ZnCoS2 in No. 115 was studied in DFT-PBEsol, where its largest local moment equals 1.60 μB, its saturation magnetic polarisation Js equals 0.00 T and its min(E_non-FM) − EFM equals -116 meV per magnetic atom.

FeCr3O6 in R3 was studied in r2SCAN+U, where its largest local moment equals 3.89 μB, its saturation magnetic polarisation Js equals 0.47 T and its min(E_non-FM) − EFM equals -88 meV per magnetic atom.

Within r2SCAN+U+rVV10, Co2(TeO3)Cl2 in P21/m is found to have a largest local moment of 2.58 μB, a saturation magnetic polarisation Js of 0.00 T and a min(E_non-FM) − EFM of -15 meV per magnetic atom.

Within r2SCAN+U, Ag2NiTeO6 in No. 146 is found to have a largest local moment of 0.99 μB, a saturation magnetic polarisation Js of 0.00 T and a min(E_non-FM) − EFM of 7.3 meV per magnetic atom.